Computed values

GGA-PBEsol run on Al₂InAsSb₂ (space group P1), neutral O in an interstitial position (Oᵢ), pure-element reservoirs, 48-atom supercell (remark: doubtful) finished: E_form = -1.99 eV
r2SCAN+rVV10 run on SnLa₂O₅ (space group Pbam), P atom occupying an O lattice site (P_{O}) (next to 4 La), substitution level 1/20 finished: total spin magnetic moment of the cell = 1 μB, maximum atom-resolved spin moment = 0.515 μB
GGA-PBEsol run on AlCuRu (space group F4̄3m), Fe atom occupying a Ru lattice site (Fe_{Ru}), substitution level 1/8 (remark: doubtful: the moment doesn't fit the electron count, so bands are partly filled on this k-mesh) finished: computed electronic gap between occupied and empty levels = 0.000 eV
HSE run on NpS₂ (space group P4/nmm), (0 0 1) slab, d_slab = 22.4 Å finished: total magnetic moment per atom = 1.24 μB/atom
DFT-LDA run on CaMg2CdTe2Se2 (space group I4/mmm) finished: bulk modulus B = 59 GPa
GGA-PBEsol run on AlKS₂ (space group C2/c), (0 0 1) slab, d_slab = 5.1 Å (remark: doubtful: the cells may differ in a second way, such as a distortion that only some of them made, so their differences needn't come from the stated change) finished: ionisation energy = 5.12 eV
r²SCAN run on NaGeP (space group P6₃mc), (101̄0) slab, d_slab = 12.5 Å finished: surface energy = 0.89 J/m2
DFT-LDA run on spinel ZnGa2O4 (space group Fd-3m), P substituting for O, 1 in 16 finished: computed largest E_g near the Fermi energy = 0.601 eV, computed electronic gap between occupied and empty levels = 0.000 eV
MACE-MPA-0+D3(BJ) (machine-learned potential) run on Sb₄Te₃SeBr₄ (space group P3m1) finished: E_f = -0.49 eV atom⁻¹
r²SCAN run on Sc₆P₃As₂Sb (space group P1̄) finished: N(E) within ~0.4 eV of E_F = 0.140 states/eV per atom
MACE-MPA-0+D3(BJ) (machine-learned potential) run on Ga₈Te₃Se₃S₂ (space group Cm), neutral Ga-site vacancy (V_{Ga}) (site 5 of 8), pure-element reservoirs, 32-atom supercell finished: E_form = 1.78 eV
HSE run on MoWTa₂O₁₁ (space group R3m), two-dimensional (2D) nanosheet, thickness of 2 layers finished: computed VBM–CBM gap = 4.17 eV
PBEsol+DMFT run on Pt₄Co₂Cu₃ (space group C2/m) finished: maximum PM-phase persistent d-shell moment = 1.766 μB, largest equal-time local magnetic moment of any d shell = 1.952 μB
HSE run on CuYSrSe₃ (space group P2₁/m) finished: cell parameter a = 8.537 angstrom, b lattice parameter = 4.082 angstrom, c lattice constant = 9.032 angstrom, ρ = 5.183 g/cm^3, average nearest-neighbor distance = 2.722 angstrom, cell angle beta (conventional cell) = 103.8 °
GGA-PBEsol run on Zn₂CdMgSe₄ (space group Cm), P atom occupying a Se lattice site (P_{Se}) (next to 1 Cd, 1 Mg and 2 Zn), substitution level 1/16 (remark: doubtful: it relaxed to a cell whose proportions differ from the given one's by over 8%) finished: substitutional energy = 2.20 eV
r2SCAN+SOC run on In₂Sc₂Y₃N₇ (space group Imm2), Pb atom occupying an In lattice site (Pb_{In}) (site 2 of 2), substitution level 1/4 (remark: doubtful: it includes the strain energy of another functional's geometry) finished: substitutional energy = 2.89 eV
GGA-PBEsol run on Hg₃CdMgO₅ (space group Cm) finished: E_f = -0.88 eV atom⁻¹
DD-RSH-CAM run on K₅H₄F (space group Immm), O atom occupying a F lattice site (O_{F}), substitution level 1/5 (remark: doubtful) finished: computed largest E_g near the Fermi energy = 5.558 eV
GGA-PBEsol run on Bi₂NdLi₃ (space group P3̄m1), (112̄0) slab, d_slab = 4.7 Å (remark: doubtful: differences from other cells or methods may come from unequal k-meshes, smearings or other settings) finished: maximum atom-resolved spin moment = 3.291 μB
r²SCAN run on TiTa₃C₄ (space group I4/mmm), (1 0 0) slab, d_slab = 6.6 Å finished: N(E) within ~0.2 eV of E_F = 0.290 states/eV per atom
HSE run on CrMoWC₃ (space group P3m1) finished: N(E) within ~0.4 eV of E_F = 0.165 states/eV per atom
r²SCAN run on Ni₂CoFeB₂ (space group Cm), Zn atom occupying a Co lattice site (Zn_{Co}), substitution level 1/6 finished: cell parameter a = 7.063 angstrom, b lattice parameter = 4.194 angstrom, c lattice constant = 5.021 angstrom, mean dopant-site bond length (CN = 15) = 2.505 angstrom, atomic volume change ΔΩ/Ω_0 = 0.705 %
rev-vdW-DF2 run on CuAu (space group Pm3̄m), (1 1 0) slab, d_slab = 10.8 Å finished: N(E) within ~0.2 eV of E_F = 0.347 states/eV per atom
optB88-vdW run on GaIn₇As₈ (space group P2), Sn atom occupying an As lattice site (Sn_{As}) (site 4 of 4), substitution level 1/16 finished: computed electronic gap between occupied and empty levels = 0.000 eV
r²SCAN run on Al₆Ti (space group C2/m), (1 0 0) slab, d_slab = 9.5 Å finished: surface energy = 1.00 J/m2
GGA-PBEsol run on TiSbSe₄, neutral Sb-site vacancy (V_{Sb}) in a sheet, supercell of 36 atoms finished: N(E) within ~0.4 eV of E_F = 0.328 states/eV per atom
MS-B86bl run on Au₄Ti (space group I4/m), (1 0 0) slab, d_slab = 12.9 Å finished: work function = 4.93 eV
MACE-MPA-0 (machine-learned potential) run on GaRu₂V₂ (space group Cmcm), (1 1 0) slab, d_slab = 11.9 Å finished: surface energy = 2.45 J/m2
r²SCAN run on GaCo₂Ir (space group F4̄3m) finished: N(E) within ~0.4 eV of E_F = 0.721 states/eV per atom, spin polarization P close to the Fermi level = -60.73 %, maximum atom-resolved spin moment = 1.979 μB
GGA-PBEsol run on V2Pt9Zn (space group P4/mmm), neutral Pt vacancy (site 1 of 4), 48-atom cell finished: N(E) within ~0.4 eV of E_F = 0.857 states/eV per atom, spin polarization P close to the Fermi level = 38.31 %, total spin magnetic moment of the cell = 4.862 μB, maximum atom-resolved spin moment = 0.809 μB
GGA-PBEsol run on MnTa₄ (space group I4/m), (1 1 0) slab, d_slab = 10.2 Å finished: surface energy = 2.92 J/m2
r²SCAN run on PdBa₂O₂F₂ (space group I4/mmm) finished: N(E) within ~0.4 eV of E_F = 0.409 states/eV per atom